| Formula | System | Functional | Remark | a$_{iso}$(¹¹⁵In) [MHz] | Smallest-magnitude principal value of the ¹¹⁵In hyperfine tensor [MHz] | Intermediate-magnitude principal value of the ¹¹⁵In hyperfine tensor [MHz] | Principal ¹¹⁵In hyperfine coupling constant of greatest magnitude [MHz] |
|---|---|---|---|---|---|---|---|
| amorphous InGaZnO$_4$ | In atom (neighbours O at 2.07, 2.10, 2.30, 2.34 and 2.61 Å; nearest metal Ga at 3.04 Å; 2.12 Å from the defect) with the most spin in its sphere at an O vacancy holding two H (charge +1; as H2; the missing O was bonded to 2 In and 1 Ga; nearest metals In at 2.1 Å, Ga at 2.3 Å, In at 3.0 Å, Ga at 3.7 Å and Ga at 3.8 Å) | HSE06 on r2SCAN geometries | not checked against measurements; a learned potential made the glass; it may ionize in a larger cell; this method's Ga and In couplings were 30 to 70% too small in two measured radicals; the isotropic part lacks core polarization; this form is never the stable one in HSE06 | 6773 | 6687 | 6688 | 6944 |